PET-MAD-S 1.6 (machine-learned potential) gives hexagonal MgSc$_7$ [No. 187] a mean atomic volume of 24.8 A^3/atom.
DFT-PBE predicts that tetragonal HgCd$_2$SeTe$_2$ [No. 119] has a mean atomic volume of 34.3 A^3/atom.
PET-OMAD-S+D3(BJ) (machine-learned potential) predicts that orthorhombic K$_2$AuAs [No. 63] has a mean atomic volume of 26.2 A^3/atom.
DFT-PBEsol predicts that triclinic SnPbGe$_2$Si$_2$ [No. 1] has a mean atomic volume of 25.9 A^3/atom.